orthorhombic Y₃Pd₃Ga₈(130) surface (Immm) by r²SCAN → surface formation energy 1.32 J/m^2
rhombohedral Cu₁₂SbAs₃ (R3c) by r²SCAN → E_f 0.03 eV/atom